* ordered NaBa0.5Sr0.5Sb (#115), on the lattice of Na2BaSrAs2: PET-OMAD-S (machine-learned potential) (remark: without LO-TO splitting) top optical phonon 186 cm-1
* Mg2SiSe4 (Fd-3m), at 1.5 GPa: PBEsol (remark: doubtful: the gap is so narrow that the bands may be crossed or inverted) calculated band gap 0.1 eV
* zinc metagermanate (#12): r2SCAN lowest optical phonon at the zone centre (negative if imaginary) 98.79 cm⁻¹, mean lattice thermal conductivity at 300 K 7.819 W/(m K), mean lattice thermal conductivity at 300 K with a single isotope of each element 7.921 W/(m K)
* AlBAs2 (P-4m2), -2% biaxial strain in the (100) plane: HSE12s calculated smallest direct gap 0.912 eV
* InSbSe2Te (#8): HSE06+D3(BJ) volume 26 Å³/atom
* ordered In0.25Ga0.5Al0.25Sb0.5As0.5 (#8): SevenNet-0 (machine-learned potential) volume 28 Å³/atom
* lithium tetraselenophosphate (#121): HSE06 calculated smallest direct gap 2.981 eV, hole mass (harmonic mean over directions) 1.020 m_e
* HgAlTeI (P3m1): HSE06 calculated band gap 2.7 eV
* HgCuSe2 (#156): PET-OMAD-S (machine-learned potential) shear modulus (Hill average) 12.08 GPa, Young's modulus (Hill average) 33.95 GPa, elastic constant C11 70.48 GPa, elastic constant C12 49.47 GPa, elastic constant C13 50.26 GPa, elastic constant C33 106.0 GPa
* Na3Sr3P2Sb (#189): r2SCAN energy of formation -1.0 eV/atom
* ordered Zr0.5Ti0.5CoCuIn (#115): r2SCAN calculated band gap 0.0 eV
* SrPd2Zn (#166): BEEF-vdW energy of formation -0.6 eV/atom
* ordered Ge0.5Si4.5C (#25): HSE06 (remark: without LO-TO splitting) top optical phonon 656 cm-1
* Ag2Ni3As (#166): optB88-vdW volume 14 Å³/atom
* Zr2Ag3 (#139): SevenNet-0 (machine-learned potential) elastic constant C11 96.68 GPa, elastic constant C12 111.1 GPa, elastic constant C13 93.26 GPa, elastic constant C33 116.0 GPa, elastic constant C44 36.07 GPa
* BaSr5SSe3Te2 (#8): vdW-DF-C09 (remark: doubtful: it includes the strain energy of another functional's geometry) energy of mixing from Ba6SSe3Te2 and Sr6SSe3Te2 in the C2/m structure 0.059 meV/atom
* ordered CrS1.5Se0.5 (#156), at 4 GPa: LDA+U lowest optical phonon at the zone centre (negative if imaginary) 45.88 cm⁻¹
* Zr2Ni2Sn (#65): LDA calculated band gap 0.0 eV
* TiWTaC3 (Imm2): PBEsol (remark: without LO-TO splitting) top optical phonon 673 cm-1
* Mo2WSe6 (#8), at 0.5 GPa: GLLB-SC calculated band gap 1.5 eV
* V10AgAu (C2/m): MACE-MPA-0 (machine-learned potential) bulk modulus 154 GPa
* Nb4ZnC2P (P-6m2): HSE06 volume 14 Å³/atom
* K2CaH3F (#71), -1% biaxial strain in the (001) plane: PBEsol+D4 calculated band gap 3.1 eV
* K2Pt (Fm-3m): LDA energy of formation 0.1 eV/atom